{"compound": "SnPt₄Sc₅", "space_group": "P4/mmm, no. 123", "method": "DFT-r2SCAN", "volume per atom [Å3/atom]": 19}
{"compound": "Zn₂RuLa₄", "space_group": "C2/m, no. 12", "system": "cobalt incorporated on the ruthenium sublattice (CoRu), 1 in 4", "method": "DFT-PBEsol", "DOS near E_F (about ±0.4 eV) [states/eV per atom]": 0.914}